Calculations on an arsenic–indium divacancy (Vac_As–Vac_In) in CuAu-type In0.5Ga0.5As (modeled as an ordered alloy) with HSE06 (remark: v_In can rearrange into a lower defect) yield a binding energy (positive if they attract) (Fermi level at the valence band's top) of 1.66 eV, a binding energy (positive if they attract) (Fermi level at mid-gap) of 1.63 eV, a binding energy (positive if they attract) (Fermi level at the conduction band's bottom) of 1.46 eV and a binding energy (positive if they attract) (between neutral defects) of 2.19 eV.

With PBE0, we obtain for Sn on Ga's site next to Sn on Ga's site in β-Ga2O3 [C2/m] a binding energy (positive if they attract) (Sn_Ga(+1) + Sn_Ga(+1) → Sn_Ga–Sn_Ga(+2)) of -0.49 eV.

With PBE0, we obtain for the O–vacancy complex (O_N–Vac_Si) in sinoite (Si2N2O) (remark: O_N–v_Si can rearrange into a lower defect; v_Si can rearrange into a lower defect) a binding energy (positive if they attract) (O_N(+1) + v_Si(0) → O_N–v_Si(+1)) of 1.75 eV and a binding energy (positive if they attract) (O_N(+1) + v_Si(-1) → O_N–v_Si(0)) of 3.28 eV.

Calculations on the H–O complex (H_i–O_i) in beta-Si3N4 [P63/m] with HSE06 (remark: the host may rearrange around O_i(-2)) yield a binding energy (positive if they attract) (Fermi level at the conduction band's bottom) of -0.65 eV.

With r2SCAN, we obtain for the C–H complex (C_N–H_i) in wurtzite GaN a binding energy (positive if they attract) (C_N(-1) + H_i(+1) → C_N–H_i(0)) of 1.25 eV.

With PBE0, we obtain for the S–vacancy complex (S_O–Vac_O) in wurtzite ZnO a binding energy (positive if they attract) (S_O(0) + v_O(+2) → S_O–v_O(+2)) of 0.13 eV and a binding energy (positive if they attract) (S_O(0) + v_O(0) → S_O–v_O(0)) of 0.10 eV.

Calculations on Lu on Hf's site next to N on O's site in monoclinic HfO2 [P21/c] with r2SCAN (remark: the host may rearrange around Lu_Hf–N_O(+3)) yield a binding energy (positive if they attract) (Lu_Hf(-1) + N_O(+4) → Lu_Hf–N_O(+3)) of 1.19 eV.

Calculations on the P–vacancy complex (P_Ge–Vac_O) in alpha-quartz GeO2 with r2SCAN (remark: the host may rearrange around P_Ge(-1)) yield a binding energy (positive if they attract) (P_Ge(-1) + v_O(0) → P_Ge–v_O(-1)) of 0.02 eV.